formula  case  theory  remark  result
a-SiO2 with 4.1 surface OH sites per nm²  band of the Si-H stretch of SiH3 bonded to O (the higher in wavenumber of 2 such; one mode per cell) at the reacting site before the step O-H* + O-SiH3* → (O)2SiH2* + H2 (earlier: SiH3(NiPr2) binds at O-H and loses NiPr2 as HNiPr2), simulation cell of 1.5 nm²  r2SCAN+rVV10  such values missed their lab check in r2SCAN+rVV10; one small patch, and a learned potential made the glass  harmonic wavenumber 2248 cm-1; anharmonic wavenumber (Morse estimate) 2173 cm-1; harmonic wavenumber with D in place of H 1615 cm-1
clean Si(001)-2×1  band of the Si-P stretch of PH2 bonded to Si (mixed with the motion of the slab's own bonds; one mode per cell) at the reacting site after the step PH3(g) → PH2* + H* (at the two atoms of one dimer (bare Si and bare Si)), 2.4 nm² cell  r2SCAN+rVV10  the product may have lower forms  harmonic wavenumber 465 cm-1